Calculated properties

Q: What does RPBE//rev-vdW-DF2 give for hydrogen loss from adsorbed (CH3)3CNH2 ((CH3)3CNH2* → CH3C(CH2)(CH3)NH2* + H*) on the Ir(111) slab carrying 1.9 preadsorbed C5H4Me groups per nm² (surface cell area 1.61 nm²) (remark: any barrier to entering the layer is left out)?
A: The transition-state energy relative to the gas-phase reactant is 1.32 eV.

Task: estimate the r2SCAN result for heavily doped AlAs (F-43m) with 3.12% substitution of As by Te ([Te] = 6.8×10²⁰ cm⁻³) (periodically repeated neutral dopants, lattice constants fixed at the undoped r2SCAN values, no SOC) (remark: not checked against measurements).
Answer: EF − EC (undoped host with the same number of electrons in jellium) 0.330 eV

Task: estimate the optB88-vdW//rev-vdW-DF2 result for the dissociation of adsorbed CF into C and F adatoms on Ru(0001) with 3.9 preadsorbed C atoms per nm² (surface cell area 1.02 nm²) (remark: the same calculation in rev-vdW-DF2 missed its lab check on clean surfaces' barriers; the layer rearranges into a higher form than its reference, and a lower one may exist; the search may have missed a lower arrangement of the layer).
Answer: barrier height from the adsorbed reactant to the transition state 1.31 eV, reverse activation energy relative to the separately adsorbed products 1.03 eV and transition-state destabilisation relative to the clean surface, both energies referenced to the gas (positive = less stable) 0.86 eV

Task: estimate the rev-vdW-DF2 result for CH2CHNCCH2* → CH2CNCCH2* + H* on Co/Si-terminated CoSi2(110).
Answer: TS C···H distance (bond cleavage) 1.72 Å, imaginary frequency of the transition state (magnitude, rigid slab) 720 cm⁻¹, net charge on the adsorbate at the saddle point (Bader partitioning) -1.94 e and ΔZPE‡ (forward) -0.18 eV

Q: What does RPBE give for the titanium aluminum carbide Ti2AlC (space group P63/mmc) (MAX-phase structure under uniaxial tensile stress along [10-10], lateral and shear stresses relaxed to zero) (remark: not checked against measurements; in r2SCAN an instability sets in before the peak)?
A: The engineering tensile strain at peak stress is 20 %.

Q: What does optB88-vdW//rev-vdW-DF2 give for the bond-breaking step SiFN(CH3)2* → N(CH3)2* + SiF* on C54-TiSi2(131) (a < b < c) terminated in Si/Ti (remark: not checked against measurements)?
A: The energy of reaction with all species adsorbed separately is 0.33 eV.

Task: estimate the r2SCAN result for an O atom (bonded to 3 In and 1 Zn; 3.06 Å from the defect) at an O vacancy holding one H (charge -1; as H on metal; the missing O was bonded to 1 In and 2 Ga; nearest metals In at 1.8 Å, Ga at 1.8 Å, Ga at 2.4 Å, Zn at 2.8 Å and In at 2.9 Å) in In-Ga-Zn oxide (amorphous, 2:3:1 metal atomic ratio) (remark: such values missed their lab check; a learned potential made the glass; metals trap two of the electrons, and in HSE06 such forms are almost never as stable as charge +1).
Answer: ¹⁷O quadrupole coupling constant (C_Q) -1.55 MHz and EFG tensor asymmetry 0.75

Q: What does r2SCAN give for an In atom (bonded to 5 O; 3.88 Å from the defect) at an O vacancy with one H 2.8 Å away (charge -1; as H on metal; the missing O was bonded to 4 In; the metals nearest to the vacant site are In at 1.7 Å, In at 2.0 Å, In at 2.2 Å, In at 2.4 Å and Ga at 3.4 Å) in In-Ga-Zn oxide (amorphous, 3:2:1 metal atomic ratio) (remark: not checked against measurements; a learned potential made the glass; it may ionize in a larger cell; metals trap two of the electrons, and in HSE06 such forms are almost never as stable as charge +1; without the cell's charged background, about 0.2 eV higher per unit of positive charge; with the core hole its sign may differ)?
A: The In 1s BE shift (initial state only) vs. mean In BE of the defect-free film is -0.26 eV and the initial-state In 1s core-level binding energy shift relative to the same atom in the defect-free structure is -0.01 eV.

Q: What does rev-vdW-DF2 give for adsorbed SiH3SiH2 on the silicon-terminated (110) surface of Mo3Si already bearing 3.7 N(CH3)2 per square nanometer (surface cell area 1.35 nm²) (remark: the layer rearranges into a higher form than its reference, and a lower one may exist; an adsorbate has partly split; the search may have missed a lower arrangement of the layer)?
A: The net atoms-in-molecules (AIM) charge of the adsorbate is -0.53 e, the Δφ on adsorption is 0.38 eV and the upper end of the adsorbate's harmonic vibrational spectrum is 2106 cm⁻¹.

Q: What does r2SCAN give for Sb located at the Σ7 (321)[-111] symmetrical tilt grain boundary in body-centred cubic Mo (solute coverage of one atom per 0.93 nm²) (remark: only its sign was checked against measurements)?
A: The Rice-Wang embrittlement energy per solute atom, signed negative for embrittlers and positive for cohesion enhancers, solute not redistributed after cleavage is -1.47 eV and the Δ(2γ_int), solute left at its as-cleaved site is -0.25 J/m2.

Task: estimate the r2SCAN + T-matrix and Boltzmann transport result for interstitial Mg in C (space group Fd-3m) (charge -2, no free-carrier scattering, 1e20 defects/cm³) (remark: this method missed its lab check on dopants that give free carriers).
Answer: 200 K lattice thermal conductivity 901 W/m·K, 400 K lattice thermal conductivity 353 W/m·K and 600 K lattice thermal conductivity 296 W/m·K

Task: estimate the HSE06 ΔSCF on r2SCAN+rVV10 geometries result for a Hf atom (bonded to 4 Cl, and to O and N of the surface) of intact adsorbed HfCl4 on aminated monoclinic HfO2(001) slab with 3.8 NH2 and 3.8 OH per nm², both in bridge sites (surface coverage 0.95 nm⁻²) (remark: not checked against measurements; the surface is metastable, as it has a lower form; less sure for a transition metal in a compound).
Answer: XPS chemical shift of Hf 4f7/2 vs. Hf bonded to 4 Cl in HfCl4(g) -2.66 eV

Q: What does HSE06 on r2SCAN+rVV10 geometries give for antipolar o-ZrO2 (Pbca) with 6.25% Ba cation substitution compensated by 3.12% vacancies on the O sublattice (in-plane lattice fixed to the polar phase's (001) plane at 0% biaxial strain, most stable orientation of this phase, one Zr30Ba2O62 special quasirandom structure) (remark: not checked against measurements)?
A: The calculated electronic band gap (counting any defect levels) is 5.33 eV.

Task: estimate the LAK on r2SCAN geometries result for an O atom (bonded to 1 In and 2 Zn; 2.84 Å from the defect) at an O vacancy with one H 2.7 Å away (charge -1; as H on metal; the missing O was bonded to 1 In and 3 Zn; the metals nearest to the vacant site are Zn at 1.6 Å, Zn at 1.8 Å, In at 2.0 Å, Zn at 2.2 Å and Zn at 3.1 Å) in In-Ga-Zn oxide (amorphous, 5:1:6 metal atomic ratio) (remark: such values missed their lab check; a learned potential made the glass; it may ionize in a larger cell; metals trap two of the electrons, and in HSE06 such forms are almost never as stable as charge +1).
Answer: ¹⁷O quadrupole coupling constant (C_Q) -3.12 MHz

Q: What does PBEsol on HSE06 geometries give for a Si dangling bond (backed by three Si, a centre of the Pb family) with added F (charge 0; 0.1 Å into the Si0.75Ge0.25 from the interface; nearest its centre are F at 0.8 Å, Si at 0.8 Å and Si at 2.6 Å) in a stack of SiO2/Si0.75Ge0.25(110) strained to Si (remark: atoms' shifts narrowly missed their lab check; one small model of the interface)?
A: The initial-state Si 2p binding energy shift due to the defect, for a single atom 0.8 Å from the defect centre is 0.82 eV, the initial-state Si 2p binding energy shift due to the defect, for a single atom 2.6 Å from the defect centre is -0.05 eV, the defect-induced initial-state Si 2p binding-energy shift averaged over 2 atoms 2.7 Å from the defect center is -0.01 eV, the initial-state O 1s binding energy shift due to the defect, for a single atom 3.0 Å from the defect centre is -0.04 eV, the initial-state O 1s binding energy shift due to the defect, for a single atom 3.1 Å from the defect centre is -0.07 eV and the initial-state O 1s binding energy shift due to the defect, for a single atom 3.2 Å from the defect centre is -0.11 eV.

Q: What does r2SCAN give for an O atom (bonded to 2 Ga and 1 Zn; 3.58 Å from the defect) at interstitial H (charge -1; as H on metal; nearest metals Ga at 1.5 Å, Zn at 2.4 Å, Ga at 2.5 Å, Ga at 2.9 Å and Ga at 3.3 Å) in amorphous Ga-Zn oxide (Ga:Zn = 2:1) (remark: such values missed their lab check; a learned potential made the glass; usually not the lowest form at this charge)?
A: The ¹⁷O quadrupole coupling constant (C_Q) is 3.24 MHz and the EFG tensor asymmetry is 0.60.

Task: estimate the rev-vdW-DF2//r2SCAN+rVV10 result for the etch step *GeBr2 + HBr(g) → *GeBr2-Br + H (on 1 O) (HBr splitting its H-Br bond; once the site has reacted with 2 HBr) on rutile-structured GeO2 (110) surface without adsorbates (1.07 nm² surface cell) (remark: not checked against measurements; an adsorbed atom ends beneath the surface; other bonds change too; sensitive to the slab's thickness).
Answer: energy change for the same dissociation from isolated reactants to the lowest-energy product found, in any bonding arrangement -1.20 eV

Task: estimate the r2SCAN result for the Ta(Zr)-Sr(Zr) associate in monoclinic ZrO2 (charge -1, atom: Sr with 7 O at 2.29 to 2.47 Å, part of the defect).
Answer: ground-state q_Bader(Sr) 1.58 e

Task: estimate the ωB97M-V/C-PCM//B3LYP-D4 result for the aqueous-phase reaction AlF2(H2O)-NHAl(OH)2(H2O) + H2O2 breaking the Al-N bond but not the O-O bond of H2O2 (cluster model of AlN) (alternative path (not the lowest found) with the incoming ligand adding to the metal first, 3 extra explicit waters, 1 M etchant) (remark: this method missed its lab check; rough, as a constrained structure stands in for a saddle; the metal has fewer neighbors than in many solids, so may react far more easily than its film; the metal may hold too few waters; ωB97M-V's barriers on metals are below measured ones; forms with a further bridge, which can be much lower, were left out).
Answer: activation free energy at 25 °C (largest rise from the reactants or any earlier minimum) 65.1 kJ/mol

Q: What does r2SCAN give for B trapped at a vacancy of Mo in MoN (space group Pnma) (B next to 3 N, including the vacancy's formation, B taken from α-rhombohedral B, removed Mo referred to the pure element) (remark: not checked against measurements; the defect's cell may have distorted, which slightly raises its energy)?
A: The E_sol (no ZPE) is 1.71 eV.

Q: What does HSE06 on r2SCAN geometries give for an O atom (bonded to 2 In, 1 Ga and 1 Zn; 2.81 Å from the defect) at an O vacancy holding one H (charge +1; as H on metal; the missing O was bonded to 2 Ga and 1 Zn; nearest metals Ga at 1.9 Å, Ga at 1.9 Å, Zn at 2.3 Å, Zn at 3.6 Å and Zn at 3.7 Å) in amorphous In-Ga-Zn oxide (In:Ga:Zn = 1:4:1) (remark: such values missed their lab check; a learned potential made the glass)?
A: The ¹⁷O quadrupole coupling constant (C_Q) is 2.82 MHz.

Task: estimate the LAK on r2SCAN geometries result for an O atom (bonded to 4 Zn at 1.95 to 2.01 Å) in a-In-Zn-O (cation ratio In:Zn = 1:5) (defect-free, melt-quenched sample 4) (remark: such values missed their lab check; a learned potential made the glass).
Answer: ¹⁷O quadrupole coupling constant (C_Q) -1.19 MHz

Task: estimate the PBEsol on r2SCAN geometries result for vacancy-mediated germanium diffusion in nickel silicide Ni3Si (space group Pm-3m) (initial configuration Ge on Ni site plus V(Ni), ground-state pair has Ge shifted to the Si site) (remark: the same calculation in r2SCAN missed its lab check; an upper bound).
Answer: diffusion activation energy at constant vacancy concentration 0.79 eV

Q: What does binary-encounter-Bethe (BEB) theory on G0W0 levels//ωB97X-D3(BJ) give for gaseous MgH(NH2) (name: amidohydridomagnesium) (remark: not checked against measurements)?
A: The total electron impact ionisation cross-section at 10 eV is 0.168 Å², the total electron impact ionisation cross-section at 12 eV is 0.781 Å², the total electron impact ionisation cross-section at 15 eV is 1.88 Å², the total electron impact ionisation cross-section at 20 eV is 3.51 Å², the total electron impact ionisation cross-section at 30 eV is 5.34 Å² and the total electron impact ionisation cross-section at 50 eV is 6.48 Å².